First-principles data

| Formula | Space group | Method | Remark | Magnetic moment per atom [μB/atom] |
|---|---|---|---|---|
| BaTeO₃ | #11 | r2SCAN+D3 | - | 0.00 |
| TlFeO2 | Ima2 | r2SCAN+U+rVV10 | - | 0.00 |
| Cs₂Te | #194 | r²SCAN | - | 0.00 |
| As₄O₆ | #217 | HSE06+D3 | - | 0.00 |
| RbBiO₃ | #47 | r2SCAN+rVV10 | - | 0.00 |
| TmNi4In | F-43m | r²SCAN | 4f moments left out | 0.00 |
| LiEu₂CuSb₂ | #51 | r²SCAN | - | 2.33 |
| Mn₄NBr₅ | #82 | r2SCAN+U+rVV10 | - | 0.00 |
| ordered PdIn₀.₇₅Ga₀.₂₅ | #221 | r²SCAN | - | 0.00 |
| Li2CrO4 | R3 | GGA-PBE | - | 0.00 |
| Hg₄FeSe₅ | #8 | r²SCAN | the magnetic order is undecided | 0.00 |
| Zr₄Al₁₁ | #139 | r²SCAN | - | 0.00 |
| BaNdMn2O6 | P4/mmm | r²SCAN | 4f moments left out | 0.70 |
| CrSbF₈ | #63 | r2SCAN+U | the magnetic order is undecided | 0.30 |
| RbCuCoF₆ | #15 | r²SCAN | - | 0.00 |
| CsNiO₂ | #2 | r2SCAN+U | - | 0.00 |
| InRe₃Te₄Br₂ | #12 | r2SCAN+rVV10 | - | 0.00 |
| Ca₂Fe₇Ge₅ | #139 | GGA-PBEsol | - | 0.34 |
| IrTeI | #164 | r2SCAN+rVV10 | - | 0.00 |
| NaAl(SO4)2 | C2 | r²SCAN | - | 0.00 |
| CuZrF₆ | #87 | r²SCAN | the magnetic order is undecided | 0.00 |
| RbAlO₂ | #227 | GGA-PBE | - | 0.00 |
| TlCdBr₃ | #62 | r2SCAN+rVV10 | - | 0.00 |
| K3AgTe2 | R-3c | r²SCAN | - | 0.00 |
| RbTlSbF5 | Cm | r2SCAN+rVV10 | - | 0.00 |
| LiCaN | #131 | r²SCAN | - | 0.00 |
| layered perovskite LiLaTiO₄ | - | r²SCAN | - | 0.00 |
| CaGe₂Cl₄ | #12 | HSEsol | - | 0.00 |
| NaMn₂F₆ | #2 | GGA-PBE | - | 0.00 |
| Hf₂NbO₆Br | #6 | r2SCAN+rVV10 | - | 0.00 |
| MoCl3 | C2/m | GGA-PBE | - | 0.00 |
| CaBi₂S₃Br₂ | #166 | r2SCAN+rVV10 | - | 0.00 |